First-principles data

Formula & Space group & System & Method & Remark & Result \\
\hline
cubic Na₃SbSe₄ & - & - & PET-OMat-S (machine-learned potential) & - & formation energy from the elements -0.7 eV/atom \\
InFe2GaO6 & P-3m1 & - & DFT-PBE & - & calculated electronic band gap 0.0 eV \\
SnHfSi₂O₈ & I-4m2 & - & MS2 & doubtful: it includes the strain energy of another functional's geometry & formation energy from the elements -2.8 eV/atom \\
Ga6P4SbAs & Pm & - & GLLB-SC & - & calculated smallest valence-to-conduction band gap at the same k-point 1.004 eV \\
In5AlN6 & R3 & -3.6% biaxial strain in the (0001) plane, other dimensions held & DFT-PBE & doubtful & strain energy per atom 42.35 meV atom⁻¹ \\
ordered HgS₀.₂₅Se₀.₇₅ & P3m1 & - & PET-OMat-S (machine-learned potential) & - & Hill shear modulus 14.79 GPa; modulus of elasticity (Hill average) 39.78 GPa; C11 63.67 GPa; C12 35.73 GPa; C13 28.89 GPa; C33 70.48 GPa \\
Sn₂GeSe₃ & P-3m1 & (10-10) in-plane biaxial strain of +1.5% & DFT-PBEsol & - & calculated electronic band gap 0.0 eV \\
WVO₅ & Amm2 & - & DFT-PBEsol & - & magnetization M 0.1 μ_B/atom \\
NbHfN₂ & Cm & (001) in-plane biaxial strain of -1% & PET-MAD-S 1.6 (machine-learned potential) & - & strain energy per atom 3.867 meV atom⁻¹; average in-plane stress (σ_xx + σ_yy)/2 (tensile > 0) -5.541 GPa \\
Ca₅OTe₄ & I4/mmm & - & SevenNet-l3i5 (machine-learned potential) & - & formation energy from the elements -1.7 eV/atom \\
Pb2ZrRuO6 & P4mm & - & DFT-PBE & - & magnetization M 0.2 μ_B/atom \\
GeSi₂N₄ & Imma & - & DFT (r2SCAN) & - & harmonic average of the effective mass of holes over crystal directions 0.693 m0 \\
In₂ZnAg₂S₅ & P3m1 & - & PBE+D3(BJ) & doubtful & lattice constant c 35.75 Å \\
Ti₂Y₂O₅S₂ & I4/mmm & pressure: 4 GPa & DFT-PBEsol & - & average volume per atom 14 Å³ per atom \\
Ge₂HfTiO₆ & Fm-3m & - & DFT-PBE & - & calculated electronic band gap 1.7 eV \\
Zr₂HfS₅Se & P3m1 & - & hybrid DFT (HSE06) & - & calculated smallest valence-to-conduction band gap at the same k-point 1.816 eV \\
KHV2O6 & R3 & - & DFT-PBEsol & doubtful & harmonic average of the effective mass of holes over crystal directions 4.149 m0 \\
CdIn2Se2Te2 & C2 & +1.5% uniaxial strain along [100] & DFT-PBE & - & m_e* 0.11 m0 \\
Os₂HoGe₂ & I4/mmm & - & DFT-PBEsol & - & average volume per atom 17 Å³ per atom \\
MgCaLi₄Si₂ & R3m & (0001) in-plane biaxial strain of +2% & PET-OMat-S (machine-learned potential) & doubtful: it relaxed to a cell whose proportions differ from the given one's by over 8% & average volume per atom 19 Å³ per atom \\
Hg₄RbAs₃ & P4/mmm & - & LAK & - & DOS within ~0.2 eV of E_F 0.332 states/eV per atom \\
BiKTe₂ & R-3m & - & DFT (r2SCAN) & - & average volume per atom 37 Å³ per atom \\
Mo₃WNbTa₃ & Cmm2 & (001) in-plane biaxial strain of +1% & DFT-PBE & - & first-shell Nb bond distance (max.) 2.853 Å; strain perpendicular to the (001) plane -0.994 % \\
Pd & I4/mmm & - & SevenNet-l3i5 (machine-learned potential) & - & ΔE vs. HCP 44.20 meV atom⁻¹ \\
SnZrPb₂O₆ & P4/mmm & - & DFT-PBE & without LO-TO splitting & highest phonon wavenumber at q = 0 (without LO–TO splitting) 716 cm⁻¹ \\
ScBN2 & Pmmn & - & DFT-PBE & - & average volume per atom 10 Å³ per atom \\
GaSc₃O₆ & R3 & pressure: 10 GPa & DFT-PBEsol & - & calculated electronic band gap 4.3 eV \\
WSi & Cmmm & in the TiSi lattice & DFT (r2SCAN) & - & average nearest-neighbor distance 2.638 Å; average nearest-neighbor distance at the 12-coordinate W site 2.737 Å \\
Hf₃GeO₈ & Pmm2 & - & DFT-PBE & - & calculated smallest valence-to-conduction band gap at the same k-point 2.138 eV \\
MoHfCN & P3m1 & (0001) in-plane biaxial strain of -1.2% & SCAN & - & DOS within ~0.2 eV of E_F 0.738 states/eV per atom; average electron speed at the Fermi level 3.082 10⁵ m/s \\
TaTi2MoCN3 & P3m1 & on the lattice of TaMoW2CN3 & DFT-PBEsol & - & DOS(E_F) 0.605 states/eV per atom; spin polarisation in the vicinity of the Fermi level 5.71 %; largest local spin magnetic moment μ_spin 0.345 μB \\
Al₂InSb₃ & P3m1 & in the InGa₂Sb₃ lattice & DFT (r2SCAN) & - & calculated smallest valence-to-conduction band gap at the same k-point 0.889 eV \\